Computed values

We ran PBEsol on tetragonal barium strontium tin oxide BaSr2Sn3O9 (P4/mmm) (under biaxial strain of +1.5% in the (001) plane) and found that its atomic volume is 14 Å³ per atom.

We ran PBEsol on hexagonal Na6CS (P-6m2) and found that its cell length a is 4.777 Å, its c-axis lattice parameter is 8.564 Å, its density is 1.786 g/cm³ and its mean nearest-neighbor separation is 2.643 Å.

We ran PBE0 on trigonal copper indium gallium oxide Cu2InGaO4 (P-3m1) (under biaxial strain of +1.2% in the (0001) plane) and found that its theoretical band-gap energy is 2.4 eV.

When trigonal Au-Ag-Cu-Al compound Au3Ag2Cu2Al2 (P3m1) (same cell size and shape as Au3Ag2Cu2In2) is calculated with PBEsol, the mean nearest-neighbor separation is 2.682 Å and the average of the 14 shortest interatomic distances from the Al site is 2.982 Å.